At the r²SCAN+D4 level, BN [Fmm2] shows an energy of exfoliation of 20.41 meV Å⁻². According to r²SCAN+rVV10, Sr₂Zn₃P₂O₁₄Te₂ [P2₁/c] has a bulk modulus K of 77 GPa.